## α-Al$_2$O$_3$ (No. 167), Mo$_{Al}$ center, charge 0, spin 3/2, about C3 symmetry, nucleus: Al with 6 O at 1.84 to 1.98 Å, 3.53 Å from the atom with the most spin, mean of 3 alike
HSE06 hybrid DFT results
²⁷Al C$_Q$: 2.25 MHz
asymmetry parameter η: 0.83
spin-up minus spin-down electron count in the atom's Voronoi cell: 0.004 electrons
s contribution to the site's PAW-sphere spin magnetisation: 0.001 electrons
net p-electron spin within the atom's projector augmented-wave sphere: 0.001 electrons
d contribution to the site's PAW-sphere spin magnetisation: 0.001 electrons

## GaN, Be$_{Ga}$–Al$_{Ga}$ complex, charge 0, spin 1/2, about Cs symmetry, nucleus: Al with 4 N at 1.88 to 1.90 Å, part of the defect, 1.89 Å from the atom with the most spin
HSE06 hybrid DFT results
²⁷Al C$_Q$: 4.50 MHz
asymmetry parameter η: 0.14
spin-up minus spin-down electron count in the atom's Voronoi cell: -0.001 electrons
s contribution to the site's PAW-sphere spin magnetisation: -0.003 electrons
net p-electron spin within the atom's projector augmented-wave sphere: -0.005 electrons
d contribution to the site's PAW-sphere spin magnetisation: 0.004 electrons